Simulation summary

## monoclinic SnSiO₄ [P2₁], uniaxial [001] strain of +0.75%
PBE results
effective mass of electrons: 0.62 mₑ

## tetragonal CdMg₃O₄ [P-4m2]
PBE results
effective mass of electrons: 0.31 mₑ

## rhombohedral InAlN₂ [R3m], uniaxial [0001] strain of -0.8%
PBE+D3 results
effective mass of electrons: 0.12 mₑ

## rhombohedral Mg₂CaHgO₄ [R3m]
r²SCAN+D3(BJ) results
effective mass of electrons: 0.43 mₑ

## willemite-II Si₃N₄ [I-43d], strained +1.12% in shear between [001] and [110]
r²SCAN+D4 results
remark: doubtful
effective mass of electrons: 0.60 mₑ
measured: Si3N4 (amorphous): electron mass = 0.5 m_e (film, approximate value)

## tetragonal WO3 [P4/ncc], +3.6% biaxial strain in the (001) plane
r2SCAN results
remark: doubtful
effective mass of electrons: 0.27 mₑ
measured: unstrained WO3 (P21/c): electron mass = 0.9 m_e (298 K, approximate value)

## rhombohedral LiHNb₂O₆ [R3]
PBE results
remark: doubtful
effective mass of electrons: 1.83 mₑ

## tetragonal Be₃CdO₄ [I-42m]
PBE results
effective mass of electrons: 0.37 mₑ

## monoclinic GeSiO₄ [P2]
AM05 results
effective mass of electrons: 0.53 mₑ

## tetragonal YTaO₄ [I-4m2], cell parameters taken from ScTaO₄
vdW-DF2 results
remark: doubtful
effective mass of electrons: 0.46 mₑ

## HfZrSe4, sheet, -1.2% uniaxial strain in its plane, at right angles to a shortest lattice vector
PBE results
remark: doubtful: the gap is so narrow that the bands may be inverted
effective mass of electrons: 0.28 mₑ

## monoclinic GaB₄P₅ [Cm]
GFN1-xTB (tight binding) results
remark: doubtful
effective mass of electrons: 0.50 mₑ